DFT results

Compound & Space group & Method & Remark & Mixing enthalpy with respect to C2/m Zr$_2$NiGeSi and C2/m Zr$_2$PtGeSi [meV per atom] \\
\hline
monoclinic Zr$_4$NiPtGe$_2$Si$_2$ & No. 8 & LDA & doubtful: it includes the strain energy of another functional's geometry & 6.821 \\